r2SCAN+rVV10//rev-vdW-DF2 predicts that the reaction Co(tmeda)Cl2(g) + 3 SiH3CH3(g) → CoSi2(s) + tmeda(g) + SiCl2(g) + 3/2 C2H4(g) + 6 H2(g) (tmeda: tetramethylethylenediamine) (remark: this method missed its lab check, putting depositions too far uphill) has a reaction energy (electronic) of 3.09 eV, a Gibbs free energy of reaction at 200 °C and 1 bar partial pressure of each gas of -0.51 eV, a Gibbs free energy of reaction at 300 °C and 1 bar partial pressure of each gas of -1.13 eV and a Gibbs free energy of reaction at 400 °C and 1 bar partial pressure of each gas of -1.77 eV. transition-state theory on r2SCAN+rVV10 gives the reaction Si-C + H2O → Si-OH + H-C of one molecule with one Si-C bond in SiOCN (amorphous, 11 at% H, model formula Si40O40N18C10H14) (at a representative 1.86 Å Si–C bond, attacked Si coordinated by 2 O, 1 N and 1 C, leaving C by 2 H and 2 Si at 109°, 110° and 112° to the bond) (remark: not checked against measurements; the glass is a bond-switching model; no tunnelling or back reaction) a log10 of the pre-exponential factor in s⁻¹ at 25 °C, including the zero-point contribution of 13.9, a log₁₀ k (k in s⁻¹, from the reactant complex, 400 °C) of -5.1, a log10 of the rate in s⁻¹, normalized per bond, at the equilibrium gas loading for 1 bar and 400 °C of -6.8, a log10 of the pre-exponential factor in s⁻¹ at 400 °C, including the zero-point contribution of 12.7, a log₁₀ k (k in s⁻¹, from the reactant complex, 900 °C) of 2.1 and a log10 of the rate in s⁻¹, normalized per bond, at the equilibrium gas loading for 1 bar and 900 °C of -1.7.